Within PBE, the (110) surface of TaRu2Al [P4/mmm] (6.6 Å film) is found to have a work function Φ of 4.66 eV.